First-principles data

r2SCAN ΔSCF run on diamond cubic Si (No. 227), Sb–Al complex (SbSi–AlSi), charge 0, atom: Si with 3 Si at 2.34 Å and 1 Al at 2.40 Å, 2.4 Å from the defect (remark: such values missed their lab check; one k-point can split like atoms by about 0.3 eV; the frozen core may make Si's shifts 10 to 20% too large) finished: Si 2p core-level shift relative to the perfect crystal = -0.54 eV, initial-state contribution to the Si 2p core-level shift relative to the perfect crystal = -0.55 eV, final-state term of the Si 2p CLS (referenced to the defect-free bulk) = 0.01 eV
HSE06 ΔSCF run on SiO2 film on the Si(110) substrate, Si atom (bonded to 4 O at 1.57 to 1.74 Å; 2.4 Å from the defect's centre; 2.1 Å into the amorphous SiO2 from the interface) at interstitial H (charge +1; 3.0 Å into the amorphous SiO2 from the interface) in a stack (remark: atoms' shifts narrowly missed their lab check; one small model of the interface; the frozen core made Si's shifts 12% too large in test molecules; includes this model's interface dipole) finished: Si 2p core-level shift relative to the mean binding energy inside defect-free Si = 4.84 eV
r2SCAN ΔSCF on HSE06 geometries run on SiO2 on the (0001) and (000-1) surfaces of 4H-SiC, added Si atom (bonded to 4 Si at 2.17 to 2.24 Å; 1.1 Å into the 4H-SiC from the interface at the Si face (0001) of 4H-SiC) at Si on C's site (charge 0; 1.1 Å into the 4H-SiC from the interface at the Si face (0001) of 4H-SiC) in a stack (remark: atoms' shifts narrowly missed their lab check; one small model of the interface; the frozen core made Si's shifts 12% too large in test molecules) finished: E_B(Si 2p) − ⟨E_B⟩(Si 2p inside defect-free 4H-SiC) = -2.78 eV